Pd substituting for Ti in HfTiO4 in Pmma (1 in 4) was studied in MACE-MPA-0 (machine-learned potential), where its substitution energy E_sub equals 8.97 eV.
Within vdW-DF, a Ge-for-Al substitution in ScAlAs2 in R-3m (1 in 7) (remark: doubtful: it includes the strain energy of another functional's geometry) is found to have a substitution energy E_sub of 1.08 eV.
Within MACE-MPA-0 (machine-learned potential), Cd substituting for In in InGa2AsSb2 in I-4m2 (1 in 5) is found to have a substitution energy E_sub of 0.16 eV.
Within rev-vdW-DF2, V substituting for Ti in HfTiS4 in P3m1 (1 in 4) is found to have a substitution energy E_sub of 1.71 eV.
Within PET-MAD-S 1.6 (machine-learned potential), a Zn-for-Cu substitution in WTaCuAl5 in P4/mmm (1 in 4) is found to have a substitution energy E_sub of -0.58 eV.
Within SevenNet-0+D3(BJ) (machine-learned potential), Ge substituting for Ga in beta-GaS in P63/mmc (under -2.25% of biaxial strain in the (0001) plane, 1 in 16) is found to have a substitution energy E_sub of 0.49 eV.
B substituting for C in HfZrCN in R3m (1 in 7) was studied in DFT-LDA (remark: doubtful: it includes the strain energy of another functional's geometry), where its substitution energy E_sub equals 1.05 eV.
A Ni-for-Cu substitution in CuAl4 in I4/mmm (1 in 5) was studied in GGA-PBE, where its substitution energy E_sub equals -0.95 eV.